Simulation summary

Within r²SCAN, CsZnRhF6 in Imma is found to have a formation energy of -2.4 eV/atom.